Simulation summary

## the gas-phase dissociative ionization e⁻ + Rh(O2CH)2 → Rh(O2CH)⁺ + O2CH + 2 e⁻
ωB97M-V//ωB97X-D3(BJ) results
remark: not checked against measurements
thermochemical threshold at 0 K: 12.32 eV

## amorphous indium gallium zinc oxide with an atomic ratio of In:Ga:Zn = 3:1:2, O atom (bonded to 1 In, 1 Ga and 1 Zn; 3.12 Å from the defect) at interstitial H (charge +1; as a hydroxyl; nearest metals Zn at 2.5 Å, In at 2.5 Å, Zn at 2.7 Å, In at 2.8 Å and Ga at 3.5 Å)
LAK on r2SCAN geometries results
remark: such values missed their lab check; a learned potential made the glass; includes a lasting rearrangement of the glass; the sign means little, as η is near 1
C_Q(¹⁷O): -3.91 MHz

## TiO2:Al,H (rutile, 1 Al_Ti + 1 H_i in 8 f.u.), -2% biaxially strained (110) film, most favorable arrangement found, P1 structure, a ≤ b in the ideal rutile setting
r2SCAN+rVV10 results
remark: this method missed its lab check; the cell is polar, so this may be a frozen ferroelectric's response; r2SCAN+rVV10 missed a lab check of how strain shifts anatase's soft mode; undoped rutile TiO2 comes out much too soft
a-axis soft-mode frequency: 163 cm-1
soft phonon frequency for polarization along b: 86 cm-1
soft-mode frequency ωs in the c direction: 178 cm-1
Δε_soft/ε_ion along a: 0.14
fraction of the b-axis ionic permittivity due to the soft mode: 0.10
proportion of the ionic dielectric response along c arising from the soft phonon: 0.11

## wurtzite GaN with Y on 8.33% of the cation sites, (0001) film at -2% biaxial strain, one quasi-random Ga44Y4N48 cell
r2SCAN meta-GGA results
remark: not checked against measurements
longitudinal sound velocity v33^D: 7.77 km/s

## rock salt GaN with Li on 4.17% of the cation sites and Zr on 8.33% of the cation sites, stress-free, one quasi-random Ga42Zr4Li2N48 cell
DFT-LDA results
remark: the same calculation in HSE06 missed its lab check
computed energy gap (counting any defect levels): 1.06 eV

## BaGe2Li [Pnma], r²SCAN meta-GGA geometry, axes labelled c, a, b from longest to shortest
LAK results
G/A (ballistic) across (001): 0.0556 ×10¹⁵ S/m²
G/A (ballistic) across (100): 0.271 ×10¹⁵ S/m²
G/A (ballistic) across (010): 0.231 ×10¹⁵ S/m²
G/A (ballistic) across (110): 0.226 ×10¹⁵ S/m²
G/A (ballistic) across (101): 0.231 ×10¹⁵ S/m²
G/A (ballistic) across (011): 0.216 ×10¹⁵ S/m²

## Al2Y [Fd-3m], Al on Y's site paired with one Y vacancy
r2SCAN + transition-state theory with r2SCAN vibrations results
remark: this method missed its lab check on diffusion in compounds
log10(D_defect / cm² s⁻¹) at 300 °C: -16.1

## a proton bound to O at the 180° domain wall on (010) in polar orthorhombic (Pca21) ZrO2, with the tetragonal pattern kept and the polar layers in register, charge +1, defect at (0.25, 0.75, 0.25) of the non-polar parent's cell, 3-fold O site, one defect per 54 Å² of wall, wall moving with oxygen staying in its cation tetrahedron
r2SCAN+rVV10 results
remark: not checked against measurements
pristine-wall migration barrier for the same area of wall: 0.096 eV

## gas-phase dissociative ionization e⁻ + CF3OCF=CF2 → CF2CFO + CF3⁺ + 2 e⁻, parent molecule: perfluoro(methyl vinyl ether)
r2SCAN-D4//ωB97X-D3(BJ) results
thermochemical threshold at 0 K: 11.07 eV

## Zr at the Σ7 (321)[-111] symmetric tilt grain boundary in bcc Mo, one solute atom per 0.93 nm²
r2SCAN meta-GGA results
remark: this method missed its lab check
ΔE_seg for the most stable segregation site, bulk Mo substitutional reference (negative = attractive): -0.95 eV

## Si-O scission by H3PO4(aq) in Si(OH)3-OAl(OH)2(H2O) (Al silicate cluster), 3 added explicit waters, c(etchant) = 1 mol/L, along the associative path
PBE0-D3(BJ)/SMD//B3LYP-D4 results
remark: this method missed its lab check; includes the metal's uptake of water; the metal may hold too few waters; forms with a further bridge, which can be much lower, were left out
G(reactant complex) − G(separated reactants) at 25 °C: -24.7 kJ mol⁻¹
ΔG_TS1 vs. isolated reactants (Si–O bond making plus 2 H transfers, T = 25 °C): 33.7 kJ mol⁻¹
Gibbs free energy at 25 °C of adduct intermediate Int1 referenced to the infinitely separated reactants: 19.2 kJ mol⁻¹
Gibbs free energy of the second transition state (H transfer) relative to the separated reactants at 25 °C: 31.8 kJ mol⁻¹
Gibbs energy ΔG of the 2nd intermediate (addition complex) relative to the infinitely separated reactants at 25 °C: 26.0 kJ mol⁻¹
G_rel of TS3 (breaking Si···O bond, 2 H transfers, zero at separated reactants, 25 °C): 36.1 kJ mol⁻¹

## amorphous InGaZnO4 (cooled at 3 K/ps), O atom (bonded to 3 In and 1 Ga at 1.89 to 2.30 Å), defect-free, quenched sample 5
HSE06 on r2SCAN geometries results
remark: such values missed their lab check; a learned potential made the glass
C_Q(¹⁷O): -2.09 MHz

## N atom at the [1-100]-axis symmetric tilt grain boundary on the (11-22) plane of hcp Ru, one solute per 0.95 nm² of boundary area
RPBE results
remark: only its sign in r2SCAN was checked against measurements
Rice-Wang ΔW_sep per solute, no solute migration to a better surface site after cleavage (< 0 embrittling): -2.12 eV

## Σ5 (210)[001] symmetric tilt grain boundary in rock-salt HfN
LAK + Landauer transport results
remark: the same calculation in r2SCAN missed its lab check on pure metals' clean boundaries
areal resistance: 1.13 fΩ m²
⟨R⟩, average electron reflection probability: 55.9 %
Landauer conductance per unit area: 0.4935 ×10¹⁵ S/m²

## amorphous In-Zn oxide (In:Zn = 1:2), Zn atom (bonded to 4 O at 1.89 to 2.04 Å), defect-free, quenched sample 1
r2SCAN with semicore states results
remark: such values missed their lab check; a learned potential made the glass
nuclear quadrupole coupling constant C_Q of ⁶⁷Zn: -18.8 MHz

## otherwise H-terminated 4H-SiC(0001), reaction Cl* + H* → HCl(g) (recombinative desorption) at two neighbouring top atoms (Si-Cl and Si-H), surface cell area 0.98 nm²
ωB97M-V//r2SCAN+rVV10 results
remark: not checked against measurements; its electronic state is in doubt
ΔE to the non-interacting products (reaction energy): 4.65 eV

## bare Ir(111), surface Ir atom (bonded to 9 Ir, and to O and C of the adsorbate; 0.1 Å above the adsorbate-free surface's top heavy atom) beside intact adsorbed CoCp(CO)2, coverage 0.98 per nm²
RPBE ΔSCF on r2SCAN+rVV10 geometries results
remark: its lab check passed, but had no case like this; partly dissociated, with a bond stretched by over 18%; at best metastable, as a reacted form is lower
Ir 4f7/2 core-level binding energy relative to EF (calibrated against one experimental peak): 60.58 eV
Ir 4f7/2 BE shift from the substrate signal: -0.23 eV

## isolated system of one neutral magnesium atom and one neutral tin atom, lowest-energy state found, with respect to the isolated atoms
scalar-relativistic r2SCAN results
remark: not checked against measurements
interaction energy at a separation of 1.1 Å: 67.51 eV
interaction energy at a separation of 1.2 Å: 44.90 eV
interaction energy at a separation of 1.3 Å: 30.70 eV
interaction energy at a separation of 1.4 Å: 21.42 eV
interaction energy at a separation of 1.5 Å: 15.04 eV
interaction energy at a separation of 1.6 Å: 10.52 eV

## Cu [Fm-3m], hydrostatic tensile loading
r2SCAN meta-GGA results
length of the most stretched Cu–Cu bond at 10% mean linear strain: 2.779 Å
length of the most stretched Cu–Cu bond at 12% mean linear strain: 2.830 Å
length of the most stretched Cu–Cu bond at 14% mean linear strain: 2.880 Å
length of the most stretched Cu–Cu bond at 16% mean linear strain: 2.931 Å
length of the most stretched Cu–Cu bond at 18% mean linear strain: 2.982 Å

## unimolecular decomposition SnF2Br⁻ → Br + SnF2⁻ in vacuum
ωB97M-V//ωB97X-D3(BJ) results
remark: not checked against measurements
fragmentation energy at 0 K: 4.02 eV

## gas-phase dissociative electron attachment e⁻ + GeCl3(NHtBu) → GeCl2(NHtBu) + Cl⁻
ωB97M-V//ωB97X-D3(BJ) results
remark: not checked against measurements
thermochemical threshold at 0 K: 0.27 eV

## a-TiO2 slab with 4.1 surface OH per nm², reaction C2H5O* + H2O → EtOH + OH* at a full inhibitor layer of ethanol (bound by EtOH + OH* → C2H5O* + H2O; 4.1 per nm²), 1.46 nm² surface unit cell
r2SCAN+rVV10 results
remark: one patch of a glass that a learned potential made
QTAIM charge of the reacting Ti atom at the transition state: 2.35 e
QTAIM charge of the reacting H atom at the transition state: 0.62 e

## the reaction SiHN(CH3)2* → SiN(CH3)2* + H* on Si-terminated IrSi(011) (axes b < a < c)
harmonic transition-state theory on RPBE//rev-vdW-DF2 results
remark: the saddle has no imaginary mode on a rigid slab
decadic logarithm of the forward rate coefficient in s⁻¹ at 200 °C: 6.5
decadic logarithm of the forward rate coefficient in s⁻¹ at 300 °C: 7.8
decadic logarithm of the forward rate coefficient in s⁻¹ at 400 °C: 8.8
base-10 logarithm of the per-site reverse rate constant in s⁻¹ at 300 °C and unit coverages: 11.2

## corundum-type Ga2O3, H interstitial (H_i), [defect] = 1×10²⁰ cm⁻³, q = +1, ignoring scattering from mobile carriers
PBEsol (partly with r2SCAN force constants) + T-matrix and Boltzmann transport results
remark: the same calculation in r2SCAN missed its lab check on dopants that give free carriers; the defect's scattering is probably a little low
κL (⊥ c, 300 K): 14.2 W/(m·K)
c-axis lattice thermal conductivity κL at room temperature: 14.7 W/(m·K)

## isolated system of one neutral calcium atom and one neutral tin atom, unrestricted formalism, lowest electronic state obtained
scalar-relativistic r2SCAN results
remark: spin-contaminated, so the true ground state's may differ
number of spin-up minus spin-down electrons with the atoms 0.25 Å apart: 0.00
number of spin-up minus spin-down electrons with the atoms 2.4 Å apart: 2
number of spin-up minus spin-down electrons with the atoms 2.6 Å apart: 2

## gaseous WF5(OEt)⁻, doublet, anion of: ethoxopentafluorotungsten
ωB97X-D3(BJ) results
highest Hirshfeld spin population among the fluorine atoms: 0.05
Hirshfeld spin population of the ethoxide ligand: 0.00

## dissociative attachment process e + CrO2I2 → I⁻ + CrO2I in the gas phase
r2SCAN-D4//ωB97X-D3(BJ) results
remark: not checked against measurements; the double hybrid and the other functionals disagree
thermochemical threshold at 0 K: -0.80 eV

## reaction of adsorbed SiF with adsorbed H to give adsorbed HF and adsorbed Si on the Si-terminated (112) surface of tetragonal WSi2
harmonic transition-state theory on optB88-vdW//rev-vdW-DF2 results
remark: the same calculation in rev-vdW-DF2 missed its lab check on barriers; the surface itself rearranges
log10 of the forward rate constant in s⁻¹ at 200 °C, per site at unit coverages: -7.2
log10 of the forward rate constant in s⁻¹ at 300 °C, per site at unit coverages: -3.6
log10 of the forward rate constant in s⁻¹ at 400 °C, per site at unit coverages: -1.1

## the second transition state in the aqueous cleavage of the Ti-O bond of Ti(OH)3-OTi(OH)3 (a cluster model of TiO2) by two HF, 3 further explicit waters, etchant at 1 mol/L, its parts already together, a path on which the metal first binds the new group; at this point: 2 H transfers
B3LYP-D4/C-PCM results
Ti–O(leaving group) distance: 1.843 Å
abs(ν_imag): 126 cm-1

## reaction Ti(CH3CH(CH2)CH3)CpCl2* + H* → TiCpCl2* + CH3CH(CH3)CH3* on Al-terminated γ-TiAl(110)
rev-vdW-DF2 results
remark: this method missed its lab check; the barrier may be far too high, as the path may not begin at the reactant's lowest pose
activation barrier from reactants adsorbed at infinite separation: 1.35 eV

## the gas-phase dissociative ionization e⁻ + YBr → Y⁺ + Br + 2 e⁻
r2SCAN-D4//ωB97X-D3(BJ) results
remark: not checked against measurements; includes a large, rough spin-orbit shift; a ground state's spin is unsure
thermochemical threshold at 0 K: 10.48 eV

## amorphous In2O3, O atom (bonded to 4 In; 3.62 Å from the defect) at interstitial H (charge +1; as a hydroxyl; nearest metals In at 2.5 Å, In at 2.6 Å, In at 2.9 Å, In at 3.1 Å and In at 3.3 Å)
HSE06 on r2SCAN geometries results
remark: such values missed their lab check; a learned potential made the glass; the structure isn't a minimum in HSE06
C_Q(¹⁷O): -1.97 MHz